Calculated properties

orthorhombic Sn₂Si₂CGe₃ in Cmm2 was studied in GFN1-xTB (tight binding), where its bulk modulus equals 83 GPa.
monoclinic Ni₂CuPtFe in Pm was studied in MACE-MPA-0 (machine-learned potential), where its bulk modulus equals 177 GPa.
AgFeI4 in I-4 was studied in PET-OMat-S (machine-learned potential) (remark: not the ground state), where its bulk modulus equals 4 GPa.
Within HISS, monoclinic Al₄In₂As₃Sb₃ in Cm is found to have a bulk modulus of 64 GPa.
Within HSE06, monoclinic ZrKO₃ in C2/m is found to have a bulk modulus of 108 GPa.
Within MACE-MPA-0 (machine-learned potential), Hg4SeS3 in Cm is found to have a bulk modulus of 45 GPa.
tetragonal Ni₂PtCoFe₂ in P4mm was studied in PBEsol, where its bulk modulus equals 226 GPa.
cubic AlRhFeHf in F4̄3m was studied in PBEsol, where its bulk modulus equals 202 GPa.
Co2CdSi in Cmmm was studied in SevenNet-0 (machine-learned potential), where its bulk modulus equals 186 GPa.
rhombohedral Sn₆CaSr in R3̄m was studied in PET-MAD-S 1.6 (machine-learned potential), where its bulk modulus equals 34 GPa.
Within PBEsol, Rb2CaZn2SeS3 in Cm is found to have a bulk modulus of 32 GPa.
tetragonal NiPdCaP₂ in I4̄m2 was studied in MACE-MPA-0 (machine-learned potential), where its bulk modulus equals 115 GPa.
rhombohedral AlGa₂Pd₄Sc in R3̄m was studied in PBEsol, where its bulk modulus equals 151 GPa.
tetragonal CrMo₄Ta₃ in P4/mmm was studied in PBEsol, where its bulk modulus equals 253 GPa.
Pd5Sn in R32 was studied in PBEsol, where its bulk modulus equals 188 GPa.
MnFe2Ni4Ga in Amm2 was studied in PBEsol, where its bulk modulus equals 174 GPa.
Within HISS, tetragonal TlLi₂Cl₃ in P4̄m2 is found to have a bulk modulus of 27 GPa.
rhombohedral InTlSrBaI₆ in R3 was studied in r²SCAN, where its bulk modulus equals 14 GPa.
Within SevenNet-0 (machine-learned potential), orthorhombic Cu₄AuPd₂ in Cmcm (remark: doubtful: it relaxed to a cell whose proportions differ from the given one's by over 8%) is found to have a bulk modulus of 144 GPa.
Within PET-OMAD-S (machine-learned potential), monoclinic Hg₂Ca₃P₄ in C2/m is found to have a bulk modulus of 56 GPa.
Within SevenNet-l3i5 (machine-learned potential), Sc2FeC2 in C2/m is found to have a bulk modulus of 98 GPa.
triclinic AlAuClBr₃ in P1 was studied in PET-OMAD-S+D3(BJ) (machine-learned potential), where its bulk modulus equals 13 GPa.
Within PBEsol, Al4NP3 in Cm is found to have a bulk modulus of 101 GPa.
Within HSEsol, hexagonal RuCaO₃ in P6₃22 is found to have a bulk modulus of 127 GPa.